{"compound": "CsCl-type RbBr", "space_group": "Pm-3m, no. 221", "method": "PBE0", "calculated band gap [eV]": 6.00, "experimental value": "RbBr (NaCl structure, Fm-3m): band gap = 7.2 eV"}
{"compound": "antifluorite Li2S", "space_group": "Fm-3m, no. 225", "system": "[110], [001] shear strain component = +3%", "method": "GGA-PBE", "calculated band gap [eV]": 3.33}
{"compound": "LuCu2Si2", "space_group": "I4/mmm", "method": "rev-vdW-DF2", "calculated band gap [eV]": 0.00, "experimental value": "band gap = 0 eV (a metal, no gap)"}
{"compound": "C15 Rh2La", "space_group": "Fd-3m", "method": "GGA-PBE", "calculated band gap [eV]": 0.00, "experimental value": "band gap = 0 eV (a metal, no gap)"}